Simulation summary

Eu1 Ge3 Ni1 (I4mm); r2SCAN; formation enthalpy -0.54 eV per atom
Hg3 Ni2 Zr1 (P6/mmm); HSE03; lowest optical phonon frequency at Γ (imaginary shown as negative) -58.12 cm-1
Y3LuO6 (P3m1); PBEsol; bulk modulus 154 GPa
Ag1 Cd1 Cu1 S3 Se1 Sn1 (P1); r2SCAN; longest center-to-vertex distance in the Sn coordination polyhedron 2.556 angstrom